[HSE] zircon (ZrSiO4), Ir-for-Si substitution (IrSi): nearest-neighbour Ir–O distance, charge state 0 = 1.85 Å, Δr(Ir) from the lattice site, q = 0 = 0.01 Å, nearest-neighbour Ir–O distance, charge state -1 = 1.88 Å, Δr(Ir) from the lattice site, q = -1 = 0.08 Å, nearest-neighbour Ir–O distance, charge state -2 = 1.95 Å, Δr(Ir) from the lattice site, q = -2 = 0.83 Å